| Crystal | Case | Functional | Remark | Principal ¹¹⁹Sn hyperfine value (smallest in size) [MHz] | Principal ¹¹⁹Sn hyperfine value (middle in size) [MHz] | Principal ¹¹⁹Sn hyperfine value (largest in size) [MHz] |
|---|---|---|---|---|---|---|
| cassiterite (stannic oxide) | indium-indium pair (In_Sn–In_Sn), charge 0, spin 1, about Cs symmetry, nucleus: Sn with 6 O at 2.01 to 2.13 Å, 2.13 Å from the atom with the most spin | DFT-HSE06 | the isotropic part lacks core polarization | 69.9 | 73.4 | 81.3 |